Calculated properties

We ran DFT (r2SCAN) on H_i in low-density a-InGaZnO4 (ρ = 4.75 g/cm³) (O-Ga2Zn1 sites, averaged) (remark: a learned potential made the glass; not checked against measurements) and found that its energy relative to the average O site (charge +1) is 0.07 eV.
When the Si_i defect in quartz (silica) (#154) (most stable geometry for each charge state) is calculated with DFT (r2SCAN) (remark: a doubtful state; not checked against measurements), the transition level above valence band (+4/+2) is 1.32 eV.